DFT results

crystal & space group & system & functional & remark & result & measured \\
\hline
a-Al$_{2}$O$_{3}$ with an OH site density of 7.2 sites/nm² & - & reaction MeSH → SMe* + H* (by S-H scission; MeSH = methanethiol), A = 1.11 nm² per cell & optB88-vdW//r2SCAN+rVV10 & not checked against measurements; one patch of a glass that a learned potential made; the slab has a lower form & reaction energy (from the separated reactants to the adsorbed products) -0.42 eV & - \\
a free-standing (100) film of 6 cation layers cut from non-polar orthorhombic (Pbcn) ZrO2 & - & indexed on a 5.0 × 5.6 × 5.2 Å cell, at +1.5% biaxial strain, bare & r2SCAN+rVV10 & this method missed its lab check; the Pbcn crystal isn't quite a minimum & change from the bulk in the spacing between cation layers 1 and 2 (counted from the surface, mean of both faces) -1.2 %; change from the bulk in the spacing between cation layers 2 and 3 (counted from the surface, mean of both faces) 0.5 %; change from the bulk in the spacing between cation layers 3 and 4 (counted from the surface, mean of both faces) -0.2 % & - \\
NiSi & Pnma & (011) surface, outer planes as cut: Si2/Ni2/Ni2/Si2 at depths of 0.0/0.8/1.1/1.9 Å, axes: 5.2 × 3.4 × 5.6 Å & RPBE//rev-vdW-DF2 & not checked against measurements & work function 4.6 eV & NiSi (Pnma): work function = 4.82 eV \\
clean InP(110) & - & reaction H2O(g) → OH* + H* (dissociative adsorption; OH goes to the In atom and H to the P atom) at two top atoms that surface each other across a trough (bare In and bare P), 1.47 nm² cell & HSE06-D3(BJ)//r2SCAN+rVV10 & its k-points omit Γ, so the gap may be too wide & calculated gap of the thin slab with its surface states (before the step) 2.37 eV; highest occupied level of the slab (before the step, relative to vacuum) -5.83 eV; lowest unoccupied level of the slab (before the step, relative to vacuum) -3.46 eV; calculated gap of the thin slab with its surface states (at the transition state) 2.36 eV; calculated gap of the thin slab with its surface states (with the products adsorbed) 2.34 eV & - \\